| Formula | Space group | Theory | Average nearest-neighbor distance around Na (CN = 8) [Å] | Average nearest-neighbor distance around Li (CN = 8) [Å] |
|---|---|---|---|---|
| Rb2NaLiCu2As2 | Pm | DFT-PBEsol | 3.026 | 2.958 |